Crystal	Case	Method	Remark	Result
thermal ALD of Ru on Ru(0001) from Ru3(CO)12, then N2H4	doses: 10 Pa for 2 s then 100 Pa for 10 s, with 5 s purges	a mean-field microkinetic model on r2SCAN+rVV10//rev-vdW-DF2 (worse than guessing on published processes)	this model missed its lab check; the model has no sink for the precursor's carbon, so any that stays limits growth; no growth of Ru; that may be false, as this functional puts deposition too far uphill	net Ru growth per cycle (100 °C) 0.15 atoms/nm²
thermal ALD of RuSi on Ru/Si-terminated CsCl-type RuSi(110) from RuCp2, then SiH4, then H2	doses: 10 Pa for 2 s then 100 Pa for 10 s then 100 Pa for 10 s, with 5 s purges	a mean-field microkinetic model on r2SCAN+rVV10//rev-vdW-DF2 (worse than guessing on published processes)	this model missed its lab check; growth from the precursor alone may be false; the model has no sink for the precursor's carbon, so any that stays limits growth; no growth of RuSi, with solid SiC favoured; that may be false, as this functional puts deposition too far uphill	net Ru growth per cycle (200 °C) 0.00 atoms/nm²; net Si growth per cycle (200 °C) 0.00 atoms/nm²